{"compound": "α-cristobalite SiO2(101) with 2.4 OSiMe3 and 2.4 OH per nm²", "system": "band of the antisymmetric C-H stretch of CH3 bonded to Si (5 modes per cell) at the reacting site after the step O-H* + HfCl4 → O-HfCl3* + HCl, 1.6 nm² cell", "method": "r2SCAN+rVV10", "remark": "one of several forms of this termination; the product may have lower forms", "mean bond length ⟨r⟩ of the stretching bonds [angstrom]": 1.093, "interatomic force constant along the bond axis, from the Cartesian Hessian [eV/Å²]": 30.4}